Simulation summary

According to rVV10, a sheet of RhNi₃Se₈ (No. 164) (1 layer) has a calculated bandgap of 0.00 eV.

According to HSEsol, the (110) surface of MgInBi (F-43m) (12.4 Å film) has a calculated bandgap of 0.00 eV.

According to M06-SX, SrCaIn₂Al₂Te₅Se₃ (No. 1) has a calculated bandgap of 1.94 eV.

At the PBEsol+DMFT level, Co₂PtPd (110) (No. 123) (3.7 Å film) shows a calculated bandgap of 0.00 eV.

At the HISS level, the (001) surface of AmI2 (P21/c) (15.2 Å film) shows a calculated bandgap of 2.84 eV.

According to HISS, FrCrSe2 (R-3m) has a calculated bandgap of 1.71 eV.

According to TASK, HfTeHI (No. 160) has a calculated bandgap of 2.13 eV.

According to HSE, the (100) surface of SrLa2S2F4 (I4/mmm) (4.0 Å film) has a calculated bandgap of 4.42 eV.

According to HSE, the (311) surface of purple plague (AuAl2) (Fm-3m) (5.4 Å film) has a calculated bandgap of 0.00 eV. In experiments on bulk AuAl2 (Fm-3m), the band gap is 0 eV (a metal, no gap).

According to HSE, the (110) surface of VRuGa (I4mm) (10.6 Å film) has a calculated bandgap of 0.00 eV.

According to rVV10, a sheet of As₂S₂Se (No. 14) (2 layers) has a calculated bandgap of 1.50 eV. Experiment gives bulk As2S2Se (amorphous) an optical gap of 2.1 eV.

At the PBEsol+DMFT level, a (11-20) film of VTlF₂ (about 10 Å thick (on the ordered crystal's own axes), with Ga for the outermost Tl) shows a calculated bandgap of 0.00 eV.

According to HSE03, the (001) surface of Mg3Pd3Ga2 (Cmcm) (13.1 Å film) has a calculated bandgap of 0.00 eV.

At the HSE level, CeCu₂Si₂ (100) (No. 139) (6.0 Å film) shows a calculated bandgap of 0.00 eV. In the lab, bulk CeCu2Si2 (I4/mmm) shows a band gap of 0 eV (a metal, no gap).

At the HSE level, the (010) surface of TiNbNi (Ima2) (12.1 Å film) shows a calculated bandgap of 0.00 eV.

According to HISS, Ir₂Rh (0001) (No. 164) (13.2 Å film) has a calculated bandgap of 0.00 eV.